Simulation summary

Calculations on the (001) surface of LaNiCu2 [P-1] (12.0 Å film) with hybrid DFT (HSE06) yield a density of states N(E) averaged over approximately EF ± 0.2 eV of 0.469 states/eV per atom.
Calculations on a slab cut parallel to the (110) plane of CuPd8 (about 12 Å thick ({100} on the underlying cubic axes)) with DFT (PBEsol) yield a density of states N(E) averaged over approximately EF ± 0.2 eV of 1.651 states/eV per atom.
Calculations on AlGaP2Se4Te4 [P1, no. 1] with N12-SX (remark: doubtful: it includes the strain energy of another functional's geometry) yield a mixing energy relative to AlPTe2Se2 and GaPTe2Se2 in the P1 structure of -0.031 meV/atom.
Calculations on the (110) surface of Mg5O6Zn [P-4m2, no. 115] (7.9 Å film) with DFT (PBEsol) yield a conduction band minimum below the vacuum level of 3.13 eV.
Calculations on Be8Hf3Zr [Fmmm] with PET-OMAD-S (machine-learned potential) yield a transverse elastic wave velocity in the polycrystal of 3.319 km s⁻¹ and a ΘD (elastic) of 464.6 K.
With OFR2, we obtain for Hf3Ru2Ir [P4/mmm] a density of states N(E) averaged over approximately EF ± 0.2 eV of 0.494 states/eV per atom.
Calculations on LaYN2 [P4/mmm] with DFT (PBEsol) yield a computed electronic band gap of 0.00 eV.
Calculations on the (311) surface of NiSi2 [Fm-3m, no. 225] (14.6 Å film) with DFT (r2SCAN) yield a γ_surf of 1.40 J/m^2.
With r2SCAN+SOC, we obtain for Zn substituting for In in Ag3In [P63/mmc] (1 in 6) a density of states N(E) averaged over approximately EF ± 0.4 eV of 0.300 states/eV per atom.
With DFT (r2SCAN), we obtain for the (100) surface of AuI3Na [C2/m, no. 12] (11.0 Å film) an ionization energy of 5.95 eV.
Calculations on the (0001) surface of Pt3Te8 [R-3] (3.6 Å film) with HISS (remark: doubtful) yield a computed smallest valence-to-conduction band gap at the same k-point of 0.387 eV.
Calculations on a sheet of RuSe2 [C2/m] (1 layer) with SG4 yield a conduction band minimum below the vacuum level of 4.19 eV.
With DFT (PBEsol), we obtain for AsNTi2 [R3m, no. 160] a density of states N(E) averaged over approximately EF ± 0.2 eV of 0.232 states/eV per atom, an average Fermi velocity of 3.637 10⁵ m/s, a GH of 125.6 GPa, a Young's modulus E in the Hill approximation of 310.0 GPa, an elastic stiffness constant C11 of 326.8 GPa and an elastic stiffness constant C12 of 103.1 GPa.
Calculations on LaZnRhGe2 [I-4m2] with hybrid DFT (HSE06) (remark: doubtful: it includes the strain energy of another functional's geometry) yield an enthalpy of formation of -0.80 eV/atom.
With DFT (r2SCAN), we obtain for a neutral O interstitial in ZnB2CrO6 [R-3] (40-atom cell, from the pure elements) an E_form of 2.98 eV.
Calculations on CuRb5Sb2 [R-3m, no. 166] with hybrid DFT (HSE06) yield a unit-cell parameter a of 6.226 Å, a length of lattice vector c of 29.08 Å, a ρ of 3.748 g/cm3, an average nearest-neighbor distance of 3.276 Å and a mean nearest-neighbour distance of Sb of 2.511 Å.